Q: What does HSE06 hybrid DFT give for AgPb4O4Cl (space group P4/n)?
A: The calculated bandgap in the monolayer limit is 3.81 eV.

Task: estimate the r²SCAN+rVV10 result for NiIrTe4 (space group P2/m).
Answer: calculated bandgap in the monolayer limit 0.00 eV

Task: estimate the HSE06 hybrid DFT result for yttrium(III) chloride (YCl3) (space group C2/m).
Answer: calculated bandgap in the monolayer limit 6.46 eV

Q: What does r²SCAN+rVV10 give for RhPBr2 (space group P3m1)?
A: The calculated bandgap in the monolayer limit is 1.53 eV and the calculated monolayer direct band gap is 2.25 eV.

Q: What does r²SCAN+rVV10 give for CoGa2Se4 (space group P-3m1)?
A: The calculated bandgap in the monolayer limit is 0.00 eV and the calculated monolayer band gap in one spin channel is 1.43 eV.

Task: estimate the HSE06 hybrid DFT result for ordered Bi2Se1.5S1.5 (space group Pmc21).
Answer: calculated bandgap in the monolayer limit 1.86 eV

Q: What does r²SCAN+rVV10 give for ordered SnTe0.5Se0.5 (space group R3m)?
A: The calculated bandgap in the monolayer limit is 0.98 eV and the calculated monolayer direct band gap is 1.12 eV.

Q: What does HSE06 hybrid DFT give for Y2BiGaS6 (space group P21/m)?
A: The calculated bandgap in the monolayer limit is 1.34 eV.

Task: estimate the HSE06 hybrid DFT result for hafnium trisulphide (HfS3) (space group Cmcm).
Answer: calculated bandgap in the monolayer limit 2.00 eV

Task: estimate the HSE06 hybrid DFT result for TlGeF3 (space group P21/m).
Answer: calculated bandgap in the monolayer limit 5.49 eV

Task: estimate the HSE06 hybrid DFT result for PbO (space group Fmm2).
Answer: calculated bandgap in the monolayer limit 3.47 eV

Q: What does HSE06 hybrid DFT give for Tl2AgBr2Cl (space group Cmc21)?
A: The calculated bandgap in the monolayer limit is 3.65 eV.